Calculated properties

Calculations on LaPd<sub>2</sub>Au (space group R-3m, No. 166) with DFT-HSE06 yield a N(E) within ~0.2 eV of E<sub>F</sub> of 0.339 states/eV per atom and a mean Fermi speed of 7.441 10⁵ m/s.

With PBEsol+SOC, we obtain for Pt2Cu3 (space group R-3m) a N(E) within ~0.2 eV of E<sub>F</sub> of 0.386 states/eV per atom.